Calculated properties

When NaBaH3 in Pnma is calculated with HSE06, the Raman scattering efficiency of the strongest peak above 50 cm⁻¹ (HSE06) is 216.2 10⁻⁹ per cm and steradian, the sum of HSE06 scattering efficiencies of all Raman peaks above 50 cm⁻¹ excluding longitudinal optical phonons is 715.6 10⁻⁹ per cm and steradian, the HSE06 area fraction of the strongest peak in the Raman spectrum is 30 % and the highest zone-centre vibrational wavenumber from HSE06, excluding the LO shift is 1036 1/cm.

When Al2Ca5P6 in #55 is calculated with HSE06, the Raman scattering efficiency of the strongest peak above 50 cm⁻¹ (HSE06) is 897.1 10⁻⁹ per cm and steradian, the sum of HSE06 scattering efficiencies of all Raman peaks above 50 cm⁻¹ excluding longitudinal optical phonons is 5914.2 10⁻⁹ per cm and steradian, the HSE06 area fraction of the strongest peak in the Raman spectrum is 15 % and the highest zone-centre vibrational wavenumber from HSE06, excluding the LO shift is 454 1/cm.